{"formula": "single Ti atom adsorbed at an A-type, square-microfaceted step of Pd(111)", "xc": "transition-state theory on PBEsol", "remark": "the same calculation in r2SCAN+rVV10 missed its lab check on barriers; the adatom is metastable, as it's lower once it enters or rearranges the surface; only a scale, as the barrier is under 3 kT", "terrace site-to-site jump frequency per path at 250 °C [s⁻¹]": 2.6e+11, "terrace site-to-site jump frequency per path at 400 °C [s⁻¹]": 4.8e+11}